DFT results

Q: What does r²SCAN+rVV10 give for trisilylamine adsorbed on β-Si3N4(0001) with 6.0 F and 6.0 NH per nm² (coverage 0.67 per nm², intact)?
A: The E_def(surface) is 0.01 eV, the adsorbate deformation energy is 0.07 eV, the interaction energy of the deformed adsorbate and surface is -0.59 eV and the dispersion component of the adsorption energy from the nonlocal correlation functional is -0.36 eV.